Simulation summary

Calculations on the reaction Ru(acac)2* + H2 → RuH(acac)* + Hacac on AlN(0001), with NH2 on three in four of the top Al atoms and NH3 on the rest, carrying the product of N-H* + Ru(acac)3 → N-Ru(acac)2* + Hacac (1.00 nm² cell) with rev-vdW-DF2//r2SCAN+rVV10 (remark: not checked against measurements; the polar slab has an unscreened field; the precursor's own reaction is doubtful) yield a ΔE_r for non-interacting reactants going to non-interacting products of 0.45 eV.